compound & case & functional & remark & result \\
\hline
bromine-passivated Si(100)-2×1 surface with one bromine atom on each dimer atom & etch step (*Si)2(*SiBr)SiBr + HF(g) → (*Si)2(*SiBr)SiF + HBr(g) (HF replacing Br), periodic slab with a lateral area of 1.18 nm² & RPBE//r2SCAN+rVV10 & r2SCAN+rVV10 missed its lab check on barriers & activation barrier (from the adsorbed state) 0.96 eV; transition-state energy (relative to the separated reactants) 1.29 eV; reverse barrier (from the adsorbed products) 1.70 eV; overall barrier (largest rise from any state to a later one, desorption included) 1.29 eV \\
α-cristobalite SiO2(101) with 2.4 OSiMe3 and 2.4 OH per nm² & etch step (*O)Si(CH3)3 + HF(g) → *OH + SiF(CH3)3(g) (HF breaking the last Si-O back bond), 1.63 nm² cell & ωB97M-V//r2SCAN+rVV10 with a CCSD(T) cluster correction & r2SCAN+rVV10 missed its lab check on barriers & activation barrier (from the adsorbed state) 1.40 eV; transition-state energy (relative to the separated reactants) 0.91 eV; reverse barrier (from the adsorbed products) 1.69 eV \\